First-principles data

r²SCAN gives the (100) surface of Fe2NiPt in P4/mmm a work function of 4.41 eV.

r²SCAN gives a (001)-oriented surface of TaOs$_{8}$C in Cmcm a work function of 5.08 eV.

r²SCAN gives a (010)-oriented surface of FeCoSi in C2/m a work function of 4.76 eV.

r²SCAN predicts that a (112)-oriented surface of TiNiGe in Pnma (non-spin-polarized) has a work function of 4.54 eV.

r²SCAN predicts that a (30$\bar{3}$2)-oriented surface of TbPtIn in P$\bar{6}$2m has a work function of 3.72 eV.

r²SCAN predicts that a (111)-oriented surface of γ′-tetrairon mononitride has a work function of 5.12 eV.

r²SCAN gives the (112) surface of Mn4Pt2Cu2N in P4/mmm a work function of 4.79 eV.

r²SCAN predicts that a (110)-oriented surface of RhIrAl$_{2}$ in P4/mmm has a work function of 5.04 eV.

r²SCAN gives a (001)-oriented surface of Li$_{2}$Fe$_{3}$Si$_{3}$ in P4/nmm a work function of 3.56 eV.